Calculated properties

## adsorbate-free Mo (110) facet, surface Mo atom (bonded to 10 Mo, and to O of the adsorbate; level with the adsorbate-free surface's top heavy atom; one of 2 alike) beside intact adsorbed AlMe2(OiPr), adsorbate coverage of 0.89 per nm²
r2SCAN+rVV10 results
remark: at best metastable, as a reacted form is lower
shortest bond length Mo-Mo: 2.67 Å
longest bond length Mo-Mo: 3.24 Å
bond length Mo-O (to the adsorbate): 2.22 Å